crystal	case	functional	remark	ΔE_rxn from the separated reactants to the separated products [eV]	ΔE_rxn from the separated reactants to the separated products, at the most favourable site found [eV]	pre-desorption reaction energy, from separated reactants to adsorbed products [eV]	desorption energy of the gaseous product [eV]
monoclinic HfO2(-111) surface, hydroxylated to 2.3 terminal OH nm⁻² and 2.3 bridging OH nm⁻², with 2.3 H2O nm⁻²	reaction O-H* + AlMe3 → O-AlMe2* + CH4 (first ligand exchange), 1.31 nm² cell	HSE06-D3(BJ)//r2SCAN+rVV10	not checked against measurements	-3.10	-3.26	-3.41	0.31